Calculated properties

CHC(C)C* dissociation into CCC* and CH* on Ru(10-15) by rev-vdW-DF2 (remark: this method missed its lab check) -> activation energy (E_a) relative to the adsorbed reactant state 0.62 eV
Mo(110): cyclo[CCHCHCHCH]* → cyclo[CCCHCHCH]* + H* by optB88-vdW//rev-vdW-DF2 (remark: the same calculation in rev-vdW-DF2 missed its lab check) -> activation energy (E_a) relative to the adsorbed reactant state 0.62 eV